Ag2CuAl in P3m1, #156, (11-20) surface, film 4.2 angstroms in thickness by PET-OMat-S (machine-learned potential) → specific surface energy 1.06 J m⁻²
Li4GeSiS6 in Cm, #8, (010) surface, film 17.7 angstroms in thickness by HSEsol → computed E_g (direct) 3.503 eV
NiIn2 in I4/mcm, #140, (101) surface, film 10.5 angstroms in thickness by PBE → specific surface energy 0.66 J m⁻²
SnSiO4 in C2221, #20 by HSE06@PBE → computed VBM–CBM gap 4.75 eV
HfZrTiSe6 in R3, sheet, 2 layers by PBE+D3(BJ) → workfunction 5.31 eV
In2Si2O7 in C2/m, (110) surface, 5.2 Å film by PBEsol → ionization potential 7.30 eV
NaYAsBr in R3m, #160, (11-20) surface, film 12.4 angstroms in thickness by r2SCAN+rVV10 (remark: doubtful: it includes the strain energy of another functional's geometry) → specific surface energy 0.86 J m⁻²
MnP-type chromium arsenide, (100) surface, film 11.2 angstroms in thickness by PBEsol (remark: doubtful: the cells may differ in a second way, such as a distortion that only some of them made, so their differences needn't come from the stated change) → electronic density of states near the Fermi level (within about 0.2 eV) 0.686 states/eV per atom, spin polarization around the Fermi energy 31.97 %, largest on-site spin moment 3.102 Bohr magnetons
Rb2SnBr5Cl in I4mm by PBE+D3 → computed VBM–CBM gap 1.37 eV
Cd2SeTe in Pmn21, #31, Bi_Te center, 12.5% Bi-doped by LDA (remark: doubtful) → total spin magnetic moment of the cell 0.000 Bohr magnetons, largest on-site spin moment 0.000 Bohr magnetons
V2TaMoC4 in C2/m by PBEsol → V/N 9.7 Å³/atom
boron nitride in P-6m2, #187, nanosheet, 3-layer stack by MS2 → ionization potential 5.87 eV